First-principles data

LAK on r2SCAN geometries predicts that an O atom (bonded to 2 In and 1 Ga at 1.97 to 2.16 Å) in amorphous InGaZnO4 quenched at 270 K/ps (defect-free, quenched sample 5) (remark: such values missed their lab check; a learned potential made the glass) has a NQCC C_Q for ¹⁷O of 3.06 MHz. LAK on r2SCAN geometries gives an O atom (bonded to 2 In and 1 Zn; 3.29 Å from the defect) at interstitial H (charge -1; as H on metal; nearest metals In at 1.9 Å, In at 2.1 Å, In at 3.6 Å, In at 3.7 Å and In at 3.8 Å) in In-Zn-O in the amorphous phase (In:Zn at. ratio 2:1) (remark: such values missed their lab check; a learned potential made the glass; usually not the lowest form at this charge) a NQCC C_Q for ¹⁷O of 4.91 MHz.